First-principles data

CaPbTe2 in P4/mmm by PET-OMAD-S (machine-learned potential) (remark: without LO-TO splitting) -> ω_max(Γ) 149 1/cm
MgCd4O5 in R3m by SevenNet-l3i5+D3(BJ) (machine-learned potential) -> lowest q = 0 optical phonon frequency ν_opt (minus sign if imaginary) 30.19 1/cm
Na2CuP in Cmcm, under uniaxial strain of +2.4% in the [100] direction, other dimensions fixed by PBEsol+D3(BJ) -> theoretical smallest direct gap 0.740 eV
Cu2CdSnO4 in P-3m1, uniaxial strain ε = -2% along [1-100] by SevenNet-l3i5 (machine-learned potential) -> strain-induced change in total energy 1.506 meV per atom, uniaxial tensile stress (negative in compression) -1.570 GPa